rhombohedral Na2CdZnF6 (R3, rhombohedral)
functional: LDA, at 0 K, by one route
spontaneous polarisation: 28.0 μC/cm²

rhombohedral Sc2CuBe3 (R-3m, rhombohedral)
functional: r²SCAN
energy of formation: -0.2 eV/atom